Simulation summary

MgCdCaO3 [C2/m, No. 12] by r²SCAN => maximum phonon frequency at Γ (simulation cell) 554.0 cm-1
Be5ZnO6 [P31m] by PBE => maximum phonon frequency at Γ (simulation cell) 811.3 cm-1, enthalpy of mixing ΔH_mix from the P63mc end members BeO and ZnO 42.75 meV/atom